First-principles data

low-cristobalite SiO2 (101) facet terminated by single silanols at 4.9/nm², C atom (in C3H7Cl2Si; bonded to 2 H, C and Si) of the adsorbed product of the step O-H* + Si(nPr)Cl3 → O-Si(nPr)Cl2* + HCl, at a coverage of 0.61/nm² by PBEsol ΔSCF on r2SCAN+rVV10 geometries (remark: its lab check passed, but had no case like this; the product may have lower forms) → binding energy E_b of the carbon 1s level with respect to the vacuum level of the surface without adsorbates (calibrated to one measured line) 290.25 eV